Computed values

Calculations on Ta₃NbCo₄P₄ [No. 6] with SevenNet-l3i5 (machine-learned potential) yield a transverse wave speed cT in a polycrystalline solid of 2.704 km s⁻¹ and a Debye temperature from elastic constants of 387.1 K.
Calculations on TiCuNi₄ [No. 160] with r2SCAN yield a transverse wave speed cT in a polycrystalline solid of 3.379 km s⁻¹ and a Debye temperature from elastic constants of 496.2 K.
Calculations on Zn₂Ge₂SbAs₃ [No. 5] with MACE-MPA-0 (machine-learned potential) yield a transverse wave speed cT in a polycrystalline solid of 2.175 km s⁻¹ and a Debye temperature from elastic constants of 248.4 K.
Calculations on CsAg₂Br₂Cl [No. 40] with SevenNet-l3i5 (machine-learned potential) yield a transverse wave speed cT in a polycrystalline solid of 0.957 km s⁻¹ and a Debye temperature from elastic constants of 96.44 K.
With SevenNet-0 (machine-learned potential), we obtain for CuAgSn₂Zn₂Mn₂Se₈ [No. 5] a transverse wave speed cT in a polycrystalline solid of 1.399 km s⁻¹ and a Debye temperature from elastic constants of 158.3 K.
With r2SCAN, we obtain for Hf2ZrAuN [P4/mmm] a transverse wave speed cT in a polycrystalline solid of 2.635 km s⁻¹ and a Debye temperature from elastic constants of 339.6 K.
With r2SCAN, we obtain for Y₆Zn₃Si₂Ge [No. 12] a transverse wave speed cT in a polycrystalline solid of 2.565 km s⁻¹ and a Debye temperature from elastic constants of 303.9 K.
Calculations on Co6Ga4Sn3Ge [C2] with PET-OMat-S (machine-learned potential) yield a transverse wave speed cT in a polycrystalline solid of 2.365 km s⁻¹ and a Debye temperature from elastic constants of 320.6 K.
With SevenNet-l3i5 (machine-learned potential), we obtain for Ti₈SiGeC₄S₂ [No. 44] a transverse wave speed cT in a polycrystalline solid of 4.298 km s⁻¹ and a Debye temperature from elastic constants of 608.2 K.
With PBEsol, we obtain for Rb₂K₂AuBr₂Cl [No. 10] a transverse wave speed cT in a polycrystalline solid of 1.410 km s⁻¹ and a Debye temperature from elastic constants of 140.7 K.
Calculations on K₃RbAuBr₂Cl [No. 6] with PBEsol yield a transverse wave speed cT in a polycrystalline solid of 1.465 km s⁻¹ and a Debye temperature from elastic constants of 148.0 K.
With MACE-MPA-0 (machine-learned potential), we obtain for Zr₄SeS₃ [No. 107] a transverse wave speed cT in a polycrystalline solid of 2.926 km s⁻¹ and a Debye temperature from elastic constants of 363.2 K.